We ran PBEsol on CrF2 (P2_1/c, No. 14) and found that its average electron effective mass is 2.47 m_e.
When hexagonal TiB2 is calculated with PET-OMAD-S (machine-learned potential), the lowest q = 0 optical phonon frequency ν_opt (minus sign if imaginary) is 503.1 cm^-1.
When Sn2ZrTiO6 (P4mm, No. 99) is calculated with SevenNet-0 (machine-learned potential) (remark: without LO-TO splitting), the top zone-centre optical mode is 785 cm^-1.
When cubic CaMnO3 (P = 7.5 GPa) is calculated with PBEsol, the largest local spin magnetic moment μ_spin is 2.127 μ_B. As measured, CaMnO3 (perovskite, Pnma) at ambient pressure has an ordered moment of 2.7 μB (for Mn, 97% of Mn as Mn4+).
We ran PBEsol on TiOsTe (F-43m, No. 216) and found that its cell volume per atom is 18.9 Å3/atom.
We ran r2SCAN on CsK2Ni3F9 (R-3m, No. 166) and found that its net magnetization is 0.13 μB per atom.
We ran HSE06@PBE on a 2D slab of MgCl2 (keeping the MgBr2 lattice) and found that its theoretical band-gap energy is 6.96 eV.
When MnVAs2 (P-3m1) is calculated with PET-OMat-S (machine-learned potential), the G_H is 56.63 GPa, the modulus of elasticity (Hill average) is 143.6 GPa, the elastic stiffness c11 is 132.6 GPa, the elastic stiffness c12 is 61.08 GPa, the elastic stiffness c13 is 102.5 GPa and the elastic stiffness c33 is 191.0 GPa.
When a 2D slab of GeSb2Te4 (uniaxial Δa/a_0 = +4%, with a the shortest lattice vector) is calculated with HSE06 (remark: doubtful: the step to a band edge, which was taken from another method's bands, may not hold here), the electron affinity χ is 4.56 eV.
We ran PBEsol on Ti4InAlC2 (P-6m2, No. 187) (ε_biax = +3% in the (0001) plane, all other strains zero) and found that its mean nearest-neighbour distance is 2.345 angstrom, its shortest center-to-vertex distance in the C coordination polyhedron is 2.128 angstrom and its longest C–neighbour distance in the first coordination sphere is 2.143 angstrom.
We ran PBEsol on LaPb2TaO6 (C2/m, No. 12) (ε_biax = -2.4% in the (001) plane) and found that its hole conductivity effective mass (directional harmonic mean) is 0.837 m_e, its elastic strain energy is 8.605 meV atom⁻¹ and its average in-plane normal stress (+ tensile, − compressive) is -3.763 GPa.
We ran GFN1-xTB (tight binding) on ZnCdGa4O8 (F-43m, No. 216) (ε_biax = -3% in the (001) plane) and found that its cell volume per atom is 11.6 Å3/atom.